Simulation summary

At the BEEF-vdW on rev-vdW-DF2 geometries level, an ordered monolayer of the alcohol C4H10O (R-OH → RO* + ½ H2, R = butyl) on clean Ir(111) single-crystal surface (5.24 molecules/nm², 1 per cell) (remark: not checked against measurements) shows a work function of the uncoated surface of 5.72 eV.

According to BEEF-vdW on rev-vdW-DF2 geometries, an ordered monolayer of the carboxylic acid C5H10O2 (R-COOH → RCOO* + ½ H2, R = butyl) on clean Nb(110) single-crystal surface (3.72 molecules/nm², 2 per cell) (remark: not checked against measurements) has a work function of the uncoated surface of 4.67 eV.

At the BEEF-vdW on rev-vdW-DF2 geometries level, an ordered monolayer of the amine C10H6F17N (R-NH2 → RNH2*, R = 1H,1H,2H,2H-perfluorodecyl) on clean Al(111) single-crystal surface (3.63 molecules/nm², 1 per cell) (remark: not checked against measurements) shows a work function of the uncoated surface of 4.28 eV.

At the BEEF-vdW on rev-vdW-DF2 geometries level, an ordered monolayer of the carboxylic acid C13H26O2 (R-COOH → RCOO* + H*, R = dodecyl, H* on a surface anion) on pristine (110) face of RuO₂ (2.55 molecules/nm², 1 per cell) (remark: not checked against measurements; r2SCAN+rVV10's magnetism here may be an artefact) shows a work function of the uncoated surface of 5.78 eV.

According to optB88-vdW on rev-vdW-DF2 geometries, an ordered monolayer of the sulfonic acid C6H6O3S (R-SO3H → RSO3* + ½ H2, R = phenyl) on clean Co(0001) single-crystal surface (4.76 molecules/nm², 2 per cell) (remark: not checked against measurements; noisy by about 0.05 eV) has a work function of the uncoated surface of 5.23 eV.

According to BEEF-vdW on rev-vdW-DF2 geometries, an ordered monolayer of the thiol C10H5F17S (R-SH → RS* + ½ H2, R = 1H,1H,2H,2H-perfluorodecyl) on adsorbate-free W₂N(001) (tetragonal, β-Mo₂N prototype) (2.73 molecules/nm², 1 per cell) (remark: not checked against measurements) has a work function of the uncoated surface of 4.18 eV.

At the r2SCAN+rVV10 on rev-vdW-DF2 geometries level, an ordered monolayer of the phosphonic acid C4H11O3P (R-PO(OH)2 → RPO3H* + ½ H2, R = butyl) on bare Cu(110) (3.72 molecules per nm², 1 per cell) (remark: not checked against measurements) shows a work function of the uncoated surface of 4.55 eV.

At the optB88-vdW on rev-vdW-DF2 geometries level, an ordered monolayer of the amine C8H19N (R-NH2 → RNH2*, R = octyl) on pristine (100) face of ZrN (3.18 molecules/nm², 1 per cell) (remark: not checked against measurements; noisy by about 0.05 eV) shows a work function of the uncoated surface of 2.70 eV.